| Crystal | Method | Transition-state energy relative to the adsorbed reactant [eV] |
|---|---|---|
| CH₂C(CH₂)CO(a) → CH₂CCH₂(a) + CO(a) on the ruthenium (101̄1) surface | RPBE//rev-vdW-DF2 | 0.27 |